Computed values

Na3Y3B4O12 (#186) was studied in r2SCAN, where its strongest infrared line equals 1326 cm-1, its strongest infrared line's intensity equals 4660 km/mol, its total infrared intensity equals 17364 km/mol and its highest polar longitudinal frequency equals 1409 cm-1.

AlC4N2H4Br3 (#15) was studied in r²SCAN+rVV10 and r²SCAN, where its strongest infrared line equals 294 cm-1, its strongest infrared line's intensity equals 268 km/mol, its total infrared intensity equals 1875 km/mol and its highest polar longitudinal frequency equals 3208 cm-1.

CdCaBaSb2 (#36) was studied in r²SCAN+rVV10 and r²SCAN, where its strongest infrared line equals 148 cm-1, its strongest infrared line's intensity equals 210 km/mol, its total infrared intensity equals 1055 km/mol and its highest polar longitudinal frequency equals 219 cm-1.

InAgBaTe3 (#11) was studied in r²SCAN+rVV10 and r²SCAN, where its strongest infrared line equals 129 cm-1, its strongest infrared line's intensity equals 192 km/mol, its total infrared intensity equals 805 km/mol and its highest polar longitudinal frequency equals 187 cm-1.

Within r²SCAN+U and HSE06, Sc2AlCrO6 (R3) is found to have a strongest infrared line of 453 cm-1, a strongest infrared line's intensity of 2958 km/mol, a total infrared intensity of 9990 km/mol and a highest polar longitudinal frequency of 785 cm-1.

In4Cu3AgTe8 (#1) was studied in r²SCAN+rVV10 and r²SCAN, where its strongest infrared line equals 165 cm-1, its strongest infrared line's intensity equals 234 km/mol, its total infrared intensity equals 1609 km/mol and its highest polar longitudinal frequency equals 181 cm-1.

Within r2SCAN, VCaNaO4 (#63) is found to have a strongest infrared line of 754 cm-1, a strongest infrared line's intensity of 1130 km/mol, a total infrared intensity of 4532 km/mol and a highest polar longitudinal frequency of 960 cm-1.

Ba3W2O9 (R-3c) was studied in r2SCAN, where its strongest infrared line equals 748 cm-1, its strongest infrared line's intensity equals 3024 km/mol, its total infrared intensity equals 9968 km/mol and its highest polar longitudinal frequency equals 854 cm-1.

VScO3 (#148) was studied in r²SCAN+U and HSE06, where its strongest infrared line equals 422 cm-1, its strongest infrared line's intensity equals 2042 km/mol, its total infrared intensity equals 5544 km/mol and its highest polar longitudinal frequency equals 729 cm-1.

Within r2SCAN, SnSe2O6 (#14) is found to have a strongest infrared line of 716 cm-1, a strongest infrared line's intensity of 1599 km/mol, a total infrared intensity of 6026 km/mol and a highest polar longitudinal frequency of 895 cm-1.

Within r²SCAN+rVV10 and r²SCAN, Bi2Sr3Ba3N2 (#194) is found to have a strongest infrared line of 287 cm-1, a strongest infrared line's intensity of 5581 km/mol, a total infrared intensity of 9817 km/mol and a highest polar longitudinal frequency of 364 cm-1.

Within r²SCAN+U and PBEsol+U, Nd2US5 (Pnma) is found to have a strongest infrared line of 180 cm-1, a strongest infrared line's intensity of 707 km/mol, a total infrared intensity of 4438 km/mol and a highest polar longitudinal frequency of 337 cm-1.

AgSrSbTe3 (#11) was studied in r²SCAN+rVV10 and r²SCAN, where its strongest infrared line equals 56 cm-1, its strongest infrared line's intensity equals 712 km/mol, its total infrared intensity equals 2015 km/mol and its highest polar longitudinal frequency equals 162 cm-1.

Within r²SCAN+rVV10 and r²SCAN, CuSm2RbSe4 (#63) is found to have a strongest infrared line of 167 cm-1, a strongest infrared line's intensity of 435 km/mol, a total infrared intensity of 1761 km/mol and a highest polar longitudinal frequency of 216 cm-1.

Within r2SCAN, TaInZn2N4 (#31) is found to have a strongest infrared line of 648 cm-1, a strongest infrared line's intensity of 1923 km/mol, a total infrared intensity of 7953 km/mol and a highest polar longitudinal frequency of 815 cm-1.

Within r2SCAN, NdOBr (#129) is found to have a strongest infrared line of 351 cm-1, a strongest infrared line's intensity of 1245 km/mol, a total infrared intensity of 1688 km/mol and a highest polar longitudinal frequency of 558 cm-1.

Pb3O2Br2 (#62) was studied in r²SCAN+rVV10 and r²SCAN, where its strongest infrared line equals 354 cm-1, its strongest infrared line's intensity equals 1130 km/mol, its total infrared intensity equals 3549 km/mol and its highest polar longitudinal frequency equals 496 cm-1.

Within r²SCAN+U+rVV10 and HSE06, Mn2Rb3Br7 (#139) is found to have a strongest infrared line of 176 cm-1, a strongest infrared line's intensity of 566 km/mol, a total infrared intensity of 1386 km/mol and a highest polar longitudinal frequency of 214 cm-1.

Hf2O9As2 (#12) was studied in r2SCAN, where its strongest infrared line equals 836 cm-1, its strongest infrared line's intensity equals 1547 km/mol, its total infrared intensity equals 11607 km/mol and its highest polar longitudinal frequency equals 1023 cm-1.

Rb2KScF6 (I4/m) was studied in r2SCAN, where its strongest infrared line equals 461 cm-1, its strongest infrared line's intensity equals 1088 km/mol, its total infrared intensity equals 2327 km/mol and its highest polar longitudinal frequency equals 544 cm-1.

Within r2SCAN, KH4F5 (I41/a) is found to have a strongest infrared line of 3036 cm-1, a strongest infrared line's intensity of 6247 km/mol, a total infrared intensity of 10424 km/mol and a highest polar longitudinal frequency of 3160 cm-1.

Within r2SCAN, ZrAsO4 (Cm) is found to have a strongest infrared line of 712 cm-1, a strongest infrared line's intensity of 1505 km/mol, a total infrared intensity of 6669 km/mol and a highest polar longitudinal frequency of 990 cm-1.

CuSn(PO4)2 (P21/m) was studied in r²SCAN and HSE06, where its strongest infrared line equals 1079 cm-1, its strongest infrared line's intensity equals 1864 km/mol, its total infrared intensity equals 8836 km/mol and its highest polar longitudinal frequency equals 1253 cm-1.

Hg(OH)F (P212121) was studied in r2SCAN, where its strongest infrared line equals 2815 cm-1, its strongest infrared line's intensity equals 2929 km/mol, its total infrared intensity equals 4116 km/mol and its highest polar longitudinal frequency equals 2970 cm-1.